First-principles data

Calculations on RaPdI₄ [P2₁/c] with HSE06 yield a theoretical minimum direct energy gap of 2.28 eV.